At the r2SCAN meta-GGA level, Ru1 Sb2 Sc6 in P-62m, hexagonal shows an average Bader volume of Sc of 13.6 Å^3, an average Bader volume of Ru of 40.2 Å^3 and an average Bader volume of Sb of 39.5 Å^3. At the r2SCAN meta-GGA level, La1 Ni3 Sn2 in P-62m, hexagonal shows an average Bader volume of La of 21.5 Å^3, an average Bader volume of Ni of 15.2 Å^3 and an average Bader volume of Sn of 21.5 Å^3. According to r2SCAN meta-GGA, Mn8 Nb1 Zr3 in Cm, monoclinic has an average Bader volume of Zr of 15.6 Å^3, an average Bader volume of Nb of 18.5 Å^3 and an average Bader volume of Mn of 16.0 Å^3. At the r2SCAN meta-GGA level, Ac2 Fe2 Ge2 N1 in C2/m, monoclinic shows an average Bader volume of Ac of 25.2 Å^3, an average Bader volume of Fe of 13.9 Å^3, an average Bader volume of Ge of 26.4 Å^3 and an average Bader volume of N of 13.9 Å^3. According to r2SCAN meta-GGA, Na2PdC2 in P-3m1 has an average Bader volume of Na of 9.9 Å^3, an average Bader volume of Pd of 32.7 Å^3 and an average Bader volume of C of 18.5 Å^3. At the r2SCAN meta-GGA level, P2 S1 Sc6 in P21/c, monoclinic shows an average Bader volume of Sc of 16.2 Å^3, an average Bader volume of P of 29.4 Å^3 and an average Bader volume of S of 23.4 Å^3. At the r2SCAN meta-GGA level, B1 Bi2 Ti6 in P-62m, hexagonal shows an average Bader volume of Ti of 13.0 Å^3, an average Bader volume of B of 17.0 Å^3 and an average Bader volume of Bi of 31.2 Å^3. According to r2SCAN+rVV10, Cl2 F4 Rb2 Ru1 in C2/m, monoclinic has an average Bader volume of Rb of 25.8 Å^3, an average Bader volume of Ru of 11.0 Å^3, an average Bader volume of Cl of 28.8 Å^3 and an average Bader volume of F of 15.6 Å^3. At the r2SCAN+rVV10 level, Ba1 Pt1 Sb2 in Cmcm, orthorhombic shows an average Bader volume of Ba of 27.2 Å^3, an average Bader volume of Pt of 25.6 Å^3 and an average Bader volume of Sb of 29.3 Å^3. According to r2SCAN+rVV10, Ag1 Br6 Rb2 Ru1 in C2/m, monoclinic has an average Bader volume of Rb of 28.7 Å^3, an average Bader volume of Ag of 20.1 Å^3, an average Bader volume of Ru of 14.7 Å^3 and an average Bader volume of Br of 34.8 Å^3. At the r2SCAN meta-GGA level, Cr2 S4 Ti1 in Cm, monoclinic shows an average Bader volume of Cr of 10.0 Å^3, an average Bader volume of Ti of 9.3 Å^3 and an average Bader volume of S of 22.5 Å^3. At the r2SCAN meta-GGA level, Hf1 Mg4 Pd5 in P4/mmm, tetragonal shows an average Bader volume of Mg of 5.6 Å^3, an average Bader volume of Hf of 13.3 Å^3 and an average Bader volume of Pd of 25.5 Å^3. According to r2SCAN meta-GGA, Ag4 Ba1 Zn4 in I4/m, tetragonal has an average Bader volume of Ba of 31.2 Å^3, an average Bader volume of Ag of 21.2 Å^3 and an average Bader volume of Zn of 18.7 Å^3. According to r2SCAN+rVV10, ordered HfTe1.5Se0.5 in P-3m1, trigonal has an average Bader volume of Hf of 14.4 Å^3, an average Bader volume of Te of 38.8 Å^3 and an average Bader volume of Se of 32.7 Å^3. According to r2SCAN+rVV10, Ca1 Cl5 Cs2 Li1 in Cmc21, orthorhombic has an average Bader volume of Cs of 37.3 Å^3, an average Bader volume of Li of 3.8 Å^3, an average Bader volume of Ca of 13.3 Å^3 and an average Bader volume of Cl of 36.6 Å^3. At the r2SCAN meta-GGA level, La1 Pd1 Sn2 in Cmcm, orthorhombic shows an average Bader volume of La of 24.7 Å^3, an average Bader volume of Pd of 22.8 Å^3 and an average Bader volume of Sn of 27.0 Å^3. At the r2SCAN meta-GGA level, Li4 Pu1 S8 Sc3 in R-3m, rhombohedral shows an average Bader volume of Li of 3.8 Å^3, an average Bader volume of Sc of 10.2 Å^3, an average Bader volume of Pu of 19.0 Å^3 and an average Bader volume of S of 29.6 Å^3. According to r2SCAN+rVV10, At1 S1 Sr1 in C2/m, monoclinic has an average Bader volume of Sr of 20.1 Å^3, an average Bader volume of S of 30.9 Å^3 and an average Bader volume of At of 59.0 Å^3. At the r2SCAN meta-GGA level, Al2 Au8 Bi1 in C2/m, monoclinic shows an average Bader volume of Au of 21.0 Å^3, an average Bader volume of Al of 6.2 Å^3 and an average Bader volume of Bi of 22.8 Å^3. According to r2SCAN meta-GGA, strontium orthoborate in Pnnm, orthorhombic has an average Bader volume of Sr of 17.8 Å^3, an average Bader volume of B of 1.6 Å^3 and an average Bader volume of O of 17.2 Å^3. According to r2SCAN meta-GGA, Ag4 Al2 Y3 in C2/m, monoclinic has an average Bader volume of Y of 16.6 Å^3, an average Bader volume of Ag of 27.9 Å^3 and an average Bader volume of Al of 17.3 Å^3. According to r2SCAN meta-GGA, Ga1 Ti5 in P-62m, hexagonal has an average Bader volume of Ti of 15.6 Å^3 and an average Bader volume of Ga of 21.9 Å^3. According to r2SCAN+rVV10, C6H9N3S in P-1 has an average Bader volume of C of 9.4 Å^3, an average Bader volume of H of 5.5 Å^3, an average Bader volume of N of 13.2 Å^3 and an average Bader volume of S of 29.9 Å^3. According to r2SCAN+rVV10, Br6 Cs1 Hg1 Sc1 in P312, trigonal has an average Bader volume of Cs of 39.7 Å^3, an average Bader volume of Hg of 21.0 Å^3, an average Bader volume of Sc of 10.4 Å^3 and an average Bader volume of Br of 39.4 Å^3. At the r2SCAN meta-GGA level, Cu1 F5 Mg1 in P21/c, monoclinic shows an average Bader volume of Cu of 6.9 Å^3, an average Bader volume of Mg of 4.8 Å^3 and an average Bader volume of F of 13.6 Å^3. According to r2SCAN+U, F6 Ti1 Tl1 V1 in C2/c, monoclinic has an average Bader volume of Tl of 32.1 Å^3, an average Bader volume of Ti of 8.2 Å^3, an average Bader volume of V of 10.9 Å^3 and an average Bader volume of F of 16.0 Å^3. According to r2SCAN+rVV10, C12H19NO3 in P1, triclinic has an average Bader volume of C of 9.7 Å^3, an average Bader volume of H of 5.9 Å^3, an average Bader volume of O of 16.6 Å^3 and an average Bader volume of N of 10.3 Å^3. At the r2SCAN meta-GGA level, ordered W0.5Mo0.5Ru3 in P-6m2, hexagonal shows an average Bader volume of W of 13.2 Å^3, an average Bader volume of Mo of 12.6 Å^3 and an average Bader volume of Ru of 14.4 Å^3. According to r2SCAN meta-GGA, Ga8 Yb3 in Immm, orthorhombic has an average Bader volume of Yb of 17.5 Å^3 and an average Bader volume of Ga of 21.2 Å^3. At the r2SCAN meta-GGA level, Hf1 In1 Ti6 in Amm2, orthorhombic shows an average Bader volume of Hf of 23.6 Å^3, an average Bader volume of Ti of 16.3 Å^3 and an average Bader volume of In of 26.9 Å^3. According to r2SCAN+rVV10, Ba1 Ca1 Mg1 P1 Sb1 in Cmc21, orthorhombic has an average Bader volume of Ba of 30.6 Å^3, an average Bader volume of Ca of 15.2 Å^3, an average Bader volume of Mg of 7.4 Å^3, an average Bader volume of Sb of 52.5 Å^3 and an average Bader volume of P of 44.6 Å^3. At the r2SCAN+rVV10 level, ordered Sr0.2Ca0.8Se in C2/m, monoclinic shows an average Bader volume of Sr of 18.6 Å^3, an average Bader volume of Ca of 13.9 Å^3 and an average Bader volume of Se of 38.5 Å^3.